Calculated properties

Crystal, Symmetry, Functional, Remark, Heat of formation [eV per atom], lab value
rhombohedral ScCoO3, R-3c, PBEsol, -, -2.22, -
cubic CoSb2, Pa-3, LDA, doubtful: it includes the strain energy of another functional's geometry, -0.04, "CoSb2 (P21/c): formation enthalpy -13 kcal/mol (single crystal, 298 K)"